Calculated properties

crystal & system & method & remark & result \\
\hline
the gas-phase ion-pair formation e⁻ + TaFCl4 → TaFCl3⁺ + Cl⁻ + e⁻ & - & ωB97M-V//ωB97X-D3(BJ) & not checked against measurements & thermochemical onset at 0 K 7.49 eV \\
bond scission of adsorbed CF2O that gives CFO* and F* on rhodium (111) & - & RPBE//rev-vdW-DF2 & not checked against measurements & ΔEr (each adsorbed species calculated separately) -0.55 eV \\
wurtzite GaN with 12.5% Ca and 12.5% Si on the cation sublattice & stress-free, single Ga36Ca6Si6N48 special quasirandom structure, lowest-barrier path found without constraints for polarization reversal in 48 formula units & HSE06 on r2SCAN+rVV10 geometries & - & computed band gap Eg (at the transition state) 2.65 eV \\
O interstitial in a TaN(001)/amorphous Al2O3/TaN(001) stack & separation of 1.9 Å from the electrode's top atomic plane facing interface 1, areal concentration 8.0×10¹³ cm⁻² & LAK & one site in one model & Bader charge transfer from defect to electrode, in electrons gained by the electrode -1.24; QTAIM atomic charge of O -1.58 e \\
ligand-exchange equilibrium [NbO(OH)3(H2O)2] + HF ⇌ [NbOF(OH)2(H2O)2] + H2O in water & - & ωB97M-V/SMD//B3LYP-D4 with 12 explicit outer waters & not checked against measurements, and ωB97M-V/SMD's mean absolute error on binding constants is 1.8 log units & log_10 K (25 °C) 7.4; standard Gibbs free energy of reaction at 25 °C -42.3 kJ/mol \\
c-Si & interstitial F adjacent to a Si vacancy (F(i)–V(Si)), charge -1, spin 1, about C3v symmetry, nucleus: Si with 4 Si at 2.36 to 2.37 Å, 3.91 Å from the atom with the most spin, mean of 6 alike & HSE06 & - & site spin magnetisation (Voronoi-cell integration) 0.028 electrons; net s-electron spin within the atom's projector augmented-wave sphere 0.003 electrons; l = 1 component of the spin population in the atom's PAW sphere 0.009 electrons; integrated d spin density inside the atomic PAW sphere 0.001 electrons \\
aqueous cleavage of the Ge-O bond of Ge(GeH3)3-OH (a cluster model of germanium) by HF with H3O⁺ & associative mechanism, 3 additional explicit waters, preformed etchant complex at 1 mol/L & r2SCAN-D4/SMD//B3LYP-D4 & this method missed its lab check & Gibbs free energy barrier at 25 °C (largest rise from the reactants or any preceding minimum) 19.7 kJ/mol; lg(k/s⁻¹) per bond from Eyring theory at 25 °C and c(preassociated etchant) = 1 mol/L 9.3 \\
lanthanum-doped HfO2 in the polar Pca2_1 phase, La on 6.25% of cation sites with compensating V_O on 1.56% of O sites & single-domain (111) epitaxial film at -1% in-plane biaxial strain, single Hf30La2O63 SQS, 1 ∥ long axis, 3 ∥ polarization defined relative to the fluorite phase & r2SCAN+rVV10 & not checked against measurements & stiffness coefficient C44 95 GPa; stiffness coefficient C55 89 GPa; stiffness coefficient C66 124 GPa \\
pristine TiN(100) & reaction BuSH → SBu* + H* (by S-H scission, with the H going to the surface's N; BuSH = butanethiol), surface cell area 1.16 nm² & r2SCAN+rVV10 & - & H–N separation at the saddle point for the bond that forms 1.45 Å; dTS(S–H) of the bond cleaved in the reaction 1.55 Å; lower bound on the saddle-point imaginary frequency 824 cm-1 \\
elementary step PH2* → PH* + H* on the Ni-terminated (100) surface of δ-Ni2Si (axes b < a < c) & - & r2SCAN+rVV10//rev-vdW-DF2 & not checked against measurements & ΔEr (each adsorbed species calculated separately) 0.14 eV \\
Ga_Se in free-standing monolayer 2H-WSe2 & - & dielectric-dependent range-separated hybrid r2SCAN & such values missed their lab check & (−2/−1) defect level above the top of the valence band 2.76 eV; (−2/−1) defect level below the bottom of the conduction band -0.19 eV; defect level ε(-1/-2) with respect to the vacuum level -3.00 eV \\
Ga2O3 with an amorphous structure & 13 non-hydroxyl O atoms (those within 4 Å of the defect) at interstitial H (charge -1; as a hydroxyl; nearest metals Ga at 2.4 Å, Ga at 2.5 Å, Ga at 2.5 Å, Ga at 2.6 Å and Ga at 2.7 Å) & r2SCAN & not checked against measurements; a learned potential made the glass; metals trap two of the electrons, and in HSE06 such forms are almost never as stable as charge +1; includes a lasting rearrangement of the glass; without the cell's charged background, about 0.2 eV higher per unit of positive charge & average O 1s XPS binding-energy shift (initial-state approximation, referenced to the same atoms without the defect) -0.22 eV \\